DFT results

formula; symmetry; case; theory; CBM depth below vacuum (semi-local functional) [eV]; semi-local DFT ionization potential (IP) [eV]; observed
(001)-oriented Sn3TiO8 surface; Immm; -; r²SCAN+rVV10; 5.20; 7.79; -
(100)-oriented β-NaFeO2-type MgSiN2 surface; -; -; DFT-r2SCAN; 0.90; 5.68; -
CdZn4Se5; I-4m2; (1110) surface; r²SCAN+rVV10; 4.25; 5.90; -
wurtzite AlN; P63mc; (10-10) surface; r²SCAN+rVV10; 1.36; 6.22; "AlN (P63mc): ionisation energy = 9.5 eV (air-exposed epitaxial film, unchanged after sputter and anneal, synchrotron ARUPS); AlN (wurtzite, P63mc): electron affinity = 1.9 eV (298 K)"